{"compound": "InAlP₂", "space_group": "P-4m2, #115", "system": "boron on the indium site (BIn)", "method": "r2SCAN", "nearest-neighbour distance dNN of B (neighbour: P), charge 0 [angstrom]": 2.08, "off-centre displacement of the B atom at charge 0 [angstrom]": 0.01}